Computed values

Cr at the (21-31) twin interface of hcp Ru, substitutional at the most compressed Ru site, one solute per 0.93 nm² by r²SCAN (remark: this method missed its lab check) => energy change on moving the solute from a substitutional site in bulk Ru to the segregation site -0.10 eV